Calculated properties

[PBEsol ΔSCF on r²SCAN+rVV10 geometries] amorphous SiO2 with 4.1 Si-CH3 per nm², surface C atom (bonded to 3 H, and to O of the adsorbate; 0.5 Å above the adsorbate-free surface's top heavy atom) beside reacted O2 (turned into CH3O2 (with CH3 from the slab, on Si)), coverage 0.69 per nm² (remark: its lab check passed, but had no case like this; one small patch, and a learned potential made the glass; other products may be lower): core-level C 1s binding energy (from the vacuum level of the adsorbate-free surface, calibrated to one measured line) = 291.73 eV